HSE06 run on orthorhombic Rb2Si3B2O10 [I212121] finished: calculated least direct gap = 6.73 eV
r²SCAN run on monoclinic lithium indium double molybdate [C2/c] finished: calculated least direct gap = 2.84 eV
HSE06 run on monoclinic Cs2Cu4O3 [C2/m] finished: calculated least direct gap = 2.21 eV
HSE06 run on orthorhombic uranyl dibromide [Cmce] finished: calculated least direct gap = 3.43 eV
HSE06 run on trigonal Cs2LiScI6 [P-3m1] finished: calculated least direct gap = 3.27 eV
HSE06 run on cubic silver zinc iodide [Fd-3m] finished: calculated least direct gap = 2.19 eV
HSE06 run on monoclinic SnSi2O6 [C2] finished: calculated least direct gap = 5.53 eV
HSE06 run on trigonal ordered In0.25Ga0.75Se [P3m1] finished: calculated least direct gap = 1.53 eV